Calculated properties

- intermetallic MgV₂Ga₄ (I4/mmm, No. 139), Hᵢ center: r²SCAN binding energy of one added H atom -0.29 eV, volume that one added H atom takes up 1.9 Å³, change of the cell's net moment with one H atom added 0.00 μB
- scandium tantalum nitride Sc₅TaN₆ (C2/m, No. 12), Hᵢ center: r²SCAN binding energy of one added H atom -1.59 eV, volume that one added H atom takes up 3.7 Å³, change of the cell's net moment with one H atom added 0.00 μB
- Th3Pd6As5 (Pmmn), interstitial H: r²SCAN binding energy of one added H atom -0.04 eV, volume that one added H atom takes up 3.7 Å³, change of the cell's net moment with one H atom added 0.00 μB
- zirconium gallium oxide Zr₃GaO (Cmcm, No. 63), Hᵢ center: r²SCAN binding energy of one added H atom 0.70 eV, volume that one added H atom takes up 1.1 Å³, change of the cell's net moment with one H atom added 0.00 μB
- Zr3Cu4Si6 (I4/mmm), interstitial H: r²SCAN (remark: in a cell of 26 atoms) binding energy of one added H atom -0.45 eV, volume that one added H atom takes up 2.9 Å³
- scandium rhodium silicide Sc₂Rh₅Si (Pbam, No. 55), Hᵢ center: r²SCAN binding energy of one added H atom 0.16 eV, volume that one added H atom takes up 3.6 Å³, change of the cell's net moment with one H atom added 0.00 μB
- ordered In₀.₇₅Ga₀.₂₅Bi (P4̄3m, No. 215), Hᵢ center: r2SCAN+rVV10 binding energy of one added H atom -0.59 eV, volume that one added H atom takes up 7.1 Å³, change of the cell's net moment with one H atom added 0.00 μB
- palladium germanide Pd₄Ge (P1̄, No. 2), Hᵢ center: r²SCAN binding energy of one added H atom -0.03 eV, volume that one added H atom takes up 4.2 Å³, change of the cell's net moment with one H atom added 0.00 μB
- La12Ni6Ge (Im-3), interstitial H: r²SCAN binding energy of one added H atom 0.93 eV, volume that one added H atom takes up 2.5 Å³, change of the cell's net moment with one H atom added 0.00 μB
- platinum germanide Pt₅Ge (C2/m, No. 12), Hᵢ center: r²SCAN binding energy of one added H atom -0.31 eV, volume that one added H atom takes up 4.3 Å³, change of the cell's net moment with one H atom added 0.00 μB
- intermetallic CuBe₄Al (F4̄3m, No. 216), Hᵢ center: r²SCAN binding energy of one added H atom -1.51 eV, volume that one added H atom takes up 4.9 Å³, change of the cell's net moment with one H atom added 0.00 μB
- NbNiAs (Pnma), interstitial H: r²SCAN binding energy of one added H atom -0.80 eV, volume that one added H atom takes up 2.9 Å³, change of the cell's net moment with one H atom added 0.00 μB
- tantalum germanide Ta₅Ge₃ (I4/mcm, No. 140), Hᵢ center: r²SCAN binding energy of one added H atom 0.01 eV, volume that one added H atom takes up 2.5 Å³, change of the cell's net moment with one H atom added 0.00 μB
- hafnium vanadium carbide Hf₂V₂C₃ (C2/m, No. 12), Hᵢ center: r²SCAN binding energy of one added H atom 0.45 eV, volume that one added H atom takes up 1.3 Å³, change of the cell's net moment with one H atom added 0.00 μB
- aluminum zirconium nitride AlZr₄N₃ (P6₃/mmc, No. 194), Hᵢ center: r²SCAN binding energy of one added H atom 0.00 eV, volume that one added H atom takes up 1.7 Å³, change of the cell's net moment with one H atom added 0.00 μB
- intermetallic Ba₈Pt₅ (Amm2, No. 38), Hᵢ center: r²SCAN binding energy of one added H atom 0.59 eV, volume that one added H atom takes up 2.6 Å³, change of the cell's net moment with one H atom added 0.00 μB